Task: estimate the DFT-r2SCAN result for the intermetallic Pt6Ni2Al (001) surface (C2/m, #12) (7.7 Å thick film).
Answer: γ_surf 2.31 J m-2

Q: What does PET-OMat-S+D3(BJ) (machine-learned potential) give for the (001) surface of ScAgTe2 (P-421m) (4.6 Å film)?
A: The γ_surf is 0.39 J m-2.

Q: What does r2SCAN+SOC give for the (100) face of barium gold silver germanide BaAuAgGe2 (I-4m2, #119) (4.6 Å thick film)?
A: The γ_surf is 0.74 J m-2.

Task: estimate the DFT-PBEsol result for the intermetallic MgCu2Zn4 (100) surface (I4/mmm, #139) (9.5 Å thick film).
Answer: γ_surf 1.32 J m-2